Calculated properties

r2SCAN predicts that Mg2TiTaWN5 [P6_3mc] has an energy of formation of -1.29 eV/atom.